RPBE on r²SCAN geometries predicts that one impact of a neutral 50 eV Ar atom on Si$_3$N$_4$ (amorphous, with F and NH, rearranged) (incident at 55° from the normal, on a line that passes 0.90 Å from H 0.7 Å above the top and 0.89 Å from N at the top, slab at 0 K) (remark: not checked against measurements; one trajectory, not a mean; a learned potential made the glass) has a lasting energy change (of the relaxed slab and whatever left it, at rest, over the untouched slab and the free projectile) of 5.95 eV.
DFT-r2SCAN gives one impact of a neutral 50 eV Ar atom on Si(111) fully capped with H on top Si sites, 5.2 nm⁻² of which have been exchanged for Cl (incident along the normal, on a line that passes 1.16 Å from Cl 2.0 Å above the top and 1.16 Å from Si 0.1 Å below the top, slab at 0 K) (remark: not checked against measurements; a longer run might end differently; the slab is thin for this impact; one trajectory, not a mean) a lasting energy change (of the relaxed slab and whatever left it, at rest, over the untouched slab and the free projectile) of 12.40 eV.